Formula; Space group; measured; Theory; Remark; Result
PbFeRu₂; No. 225; -; r2SCAN meta-GGA; -; "mean Fermi velocity 4.372 10⁵ m/s; largest spin moment on one atom 3.362 μB"
AgTi; No. 129; -; DFT-LDA; doubtful; mean Fermi velocity 3.748 10⁵ m/s
indium bismuthide (InBi); No. 194; -; DFT (PBEsol); doubtful; mean Fermi velocity 8.189 10⁵ m/s
Heusler Co₂MnSi; No. 225; ordered moment 3.6 μB (L21, for Mn); DFT (PBE); -; "mean Fermi velocity 5.382 10⁵ m/s; largest spin moment on one atom 2.909 μB"
hcp Re; P63/mmc; -; DFT-LDA; doubtful; mean Fermi velocity 5.064 10⁵ m/s
CsCl-type PdMg; -; -; DFT (PBEsol); doubtful; mean Fermi velocity 8.235 10⁵ m/s
body-centered cubic gold; -; -; DFT-LDA; -; mean Fermi velocity 14.40 10⁵ m/s
rocksalt lanthanum antimonide; -; -; DFT (PBE); -; mean Fermi velocity 6.004 10⁵ m/s
LiAu₃; No. 221; -; DFT (PBE); -; mean Fermi velocity 9.643 10⁵ m/s
silver gallium oxide (AgGaO₂); No. 156; -; DFT (PBE); -; mean Fermi velocity 1.324 10⁵ m/s
copper chromium diselenide (CuCrSe₂); No. 160; -; DFT (PBEsol); -; "mean Fermi velocity 1.991 10⁵ m/s; largest spin moment on one atom 2.756 μB"
CuSnO₂; No. 99; -; rev-vdW-DF2+U; -; mean Fermi velocity 3.296 10⁵ m/s
AgCuAl2; P4mm; -; SCAN; doubtful; mean Fermi velocity 7.896 10⁵ m/s
GaInNSb; No. 156; -; DFT (PBE); doubtful; mean Fermi velocity 3.985 10⁵ m/s
PtCu; No. 123; -; DFT (PBE); -; mean Fermi velocity 4.122 10⁵ m/s
Heusler Co₂FeGe; -; -; DFT (PBEsol); -; "mean Fermi velocity 2.548 10⁵ m/s; largest spin moment on one atom 2.752 μB"